## tetragonal Rh-Ni compound Rh3Ni2 [I4/mmm], neutral Ni monovacancy (VNi), 25-atom cell, Ni-rich
HSE06 results
remark: doubtful: it includes the strain energy of another functional's geometry
ΔE_f: 1.54 eV